Task: estimate the PET-OMat-S (machine-learned potential) result for trigonal AgAlS2 (P3m1) (+0.5% axial strain in the [11-20] direction) (remark: doubtful: this method may have relaxed the cell to another structure than the given one).
Answer: energy relative to the unstrained structure -1.904 meV atom⁻¹ and longitudinal stress in uniaxial tension (+) or compression (−) 0.315 GPa

Q: What does SevenNet-0 (machine-learned potential) give for hexagonal AuAg2Sn3 (P63/mmc)?
A: The softest optical mode frequency at q = 0 (negative if unstable) is 23.69 cm^-1.

Q: What does r2SCAN0 give for triclinic Ba3CaW2O6F8 (P1)?
A: The calculated smallest valence-to-conduction band gap at the same k-point is 6.394 eV.

Q: What does r2SCAN+rVV10 give for rhombohedral YCr2AlO6 (R3) (R3 ordered phase, 12% dissimilar pairs) (remark: not the ground state)?
A: The maximum atom-resolved spin moment is 2.599 Bohr magnetons and the E − E(R3 order, 100% unlike pairs) is -3.343 meV atom⁻¹.

Task: estimate the PET-MAD-S 1.6 (machine-learned potential) result for trigonal CaAg2S2 (P-3m1).
Answer: bulk modulus 61 GPa

Task: estimate the TASK result for BaBi2Se6 (P-31m) (remark: doubtful).
Answer: DOS within ~0.2 eV of EF 0.392 states/eV per atom

Task: estimate the AM05 result for orthorhombic WPdSi (Pnma).
Answer: DOS within ~0.4 eV of EF 0.611 states/eV per atom

Task: estimate the PET-OMat-S (machine-learned potential) result for tetragonal Pt5CuAl4 (P4/mmm).
Answer: softest optical mode frequency at q = 0 (negative if unstable) 46.18 cm^-1